{"compound": "rhombohedral SmAg3Te3", "space_group": "R-3", "method": "r²SCAN+rVV10", "bulk modulus [GPa]": 43}